Simulation summary

B1-phase AlN with In occupying 4.17% and Y occupying 4.17% of cation sites, stress-free, one quasi-random Al44In2Y2N48 cell by r2SCAN+rVV10 (remark: not checked against measurements) => a 4.116 Å
amorphous In-Ga-Zn oxide (In:Ga:Zn = 5:1:3), Zn atom (bonded to 4 O; 3.78 Å from the defect) at an O vacancy holding one H (charge -1; as H on metal; the missing O was bonded to 2 In and 2 Zn; nearest metals Zn at 1.7 Å, Zn at 2.0 Å, In at 2.3 Å, In at 2.4 Å and Ga at 3.5 Å) by r2SCAN (remark: not checked against measurements; a learned potential made the glass; it may ionize in a larger cell; metals trap two of the electrons, and in HSE06 such forms are almost never as stable as charge +1; without the cell's charged background, about 0.2 eV higher per unit of positive charge; with the core hole its sign may differ) => initial-state Zn 1s binding energy relative to the average for zinc in the defect-free film 0.34 eV, Zn 1s binding energy shift in the initial-state approximation, relative to the same atom without the defect 0.01 eV
amorphous Ga2O3, Ga atom (bonded to 4 O; to 5 O without the defect; 1.84 Å from the defect) at an O vacancy (charge 0; the missing O was bonded to 3 Ga; nearest metals Ga at 1.6 Å, Ga at 1.8 Å, Ga at 2.1 Å, Ga at 3.1 Å and Ga at 3.3 Å) by HSE06 on r2SCAN geometries (remark: such values missed their lab check; a learned potential made the glass) => nuclear quadrupole coupling constant C_Q of ⁷¹Ga -4.8 MHz
orthorhombic Hf0.5Zr0.5O2(100) on amorphous SiO2, O atom (bonded to 1 Si at 1.60 Å and 1 Hf at 2.05 Å with an angle of 99°; 4.5 Å from the defect's centre; 0.9 Å into the amorphous SiO2 from the interface) at an O vacancy (charge -2; 0.4 Å into the orthorhombic Hf0.5Zr0.5O2 from the interface) in a stack by r2SCAN ΔSCF on HSE06 geometries (remark: atoms' shifts narrowly missed their lab check; one small model of the interface; the alloy is an ordered stand-in; includes this model's interface dipole) => oxygen 1s binding-energy shift relative to the mean line inside defect-free orthorhombic Hf0.5Zr0.5O2 -0.83 eV
amorphous mixed oxide of indium, gallium and zinc in the atomic proportions 1:4:1, O atom (bonded to 2 Ga and 1 Zn at 1.82 to 2.08 Å), defect-free, quenched sample 8 by r2SCAN with semicore states (remark: such values missed their lab check; a learned potential made the glass; the sign means little, as η is near 1) => C_Q (e²qQ/h) of ¹⁷O 3.82 MHz
zinc-blende ZnSe, In substitutional on Zn, in its lowest form at each charge by HSE06 (remark: not checked against measurements) => charge-state +1 relaxation volume, Fermi level pinned to the valence band edge 14.1 Å3, ΔV_rel (q = +1, EF = EC) 25.6 Å3, gradient of formation energy against tensile biaxial strain, (001) plane, charge +1, p-type limit (EF at VBM) -46 meV/%, rate of change of formation energy with axial tensile strain, stress applied along [110] only, charge +1, electron chemical potential at the valence band maximum -23 meV/%
baddeleyite (zirconium oxide), As substitutional on O, threefold O site, charge +5, As relaxed off the site, like an interstitial beside a vacancy, no free-carrier scattering, averaged over directions by HSE06 (partly with r2SCAN force constants) + T-matrix and Boltzmann transport (remark: the same calculation in r2SCAN missed its lab check on dopants that give free carriers; the defect's scattering is probably a little low; the host's anharmonic force constants fit less well than usual) => lattice thermal conductivity at room temperature for a defect concentration of 1 × 10¹⁷ cm⁻³ 10.6 W m⁻¹ K⁻¹, lattice thermal conductivity at room temperature for a defect concentration of 1 × 10¹⁸ cm⁻³ 10.5 W m⁻¹ K⁻¹, phonon thermal conductivity at room temperature and a defect density of 1 × 10¹⁹ cm⁻³ 9.96 W m⁻¹ K⁻¹, κL at room temperature with 1 × 10²⁰ defects/cm³ 7.19 W m⁻¹ K⁻¹, lattice part of the thermal conductivity at room temperature with 1 × 10²¹ defects per cm³ 3.38 W m⁻¹ K⁻¹
ZrSi2 (Cmcm), F trapped at a vacancy of Zr, F next to 1 Si, host Si displaced off the lattice sites, including the vacancy's formation, F taken from F2 gas, removed Zr referred to the pure element by r2SCAN+rVV10 on rescaled r2SCAN geometries (remark: not checked against measurements) => heat of solution without zero-point correction 1.46 eV, E_sol incl. r2SCAN ZPE 1.49 eV
gaseous LuBr2, name: lutetium dibromide by binary-encounter-Bethe (BEB) theory on G0W0 levels//ωB97X-D3(BJ) (remark: not checked against measurements) => total ionisation cross section σ_ion for 50 eV electrons 13.1 Å², total ionisation cross section σ_ion for 70 eV electrons 13.3 Å², total ionisation cross section σ_ion for 100 eV electrons 12.6 Å², total ionisation cross section σ_ion for 200 eV electrons 9.86 Å², total ionisation cross section σ_ion for 500 eV electrons 6.04 Å², total ionisation cross section σ_ion for 1000 eV electrons 3.88 Å²
In-Ga-O in the amorphous phase (In:Ga at. ratio 1:1), O atom (bonded to 2 In and 1 Ga; 2.70 Å from the defect) at interstitial H (charge -1; as H on metal; nearest metals In at 1.8 Å, Ga at 2.9 Å, Ga at 3.0 Å, Ga at 3.2 Å and Ga at 3.3 Å) by HSE06 on r2SCAN geometries (remark: such values missed their lab check; a learned potential made the glass; usually not the lowest form at this charge) => C_Q (e²qQ/h) of ¹⁷O 5.82 MHz
hexagonal Ti5Si3 (pentatitanium trisilicide) (P6_3/mcm, #193), vacancy-assisted Zr migration, on Ti's site, paired with a vacancy of Ti by r2SCAN (remark: this method missed its lab check; a structure wasn't relaxed in its final electronic state) => activation energy for diffusion with a frozen-in vacancy concentration 2.92 eV
β-Si3N4(0001) with 6.0 NH2 and 6.0 NH per nm², etch step (*N)2(*NH)Si(CH3) + HF(g) + H2O(g) → (*N)2(*NH)SiF + CH4(g) + H2O(g) (HF replacing CH3, with H2O as the proton's relay), 1.50 nm² cell by r2SCAN+rVV10 (remark: not checked against measurements; a proton is already shared or passed in the adsorbed state) => total adsorption energy of the two co-adsorbed reactants (negative for exothermic adsorption) -1.45 eV